Simulation summary

LDA gives a lutetium-for-hafnium substitution (LuHf) (site 2 of 2) in Hf3N4 (hafnium(IV) nitride) (space group C2/m, no. 12) (1 out of 12) (remark: doubtful) a cell spin magnetic moment of 0.001 μ_B and a maximum local spin moment of 0.000 μ_B.
r2SCAN+rVV10 predicts that a neutral Se vacancy (site 2 of 4) in MoVPt2Se8 (space group P2) (24-atom cell) has a cell spin magnetic moment of 0.000 μ_B and a maximum local spin moment of 1.204 μ_B.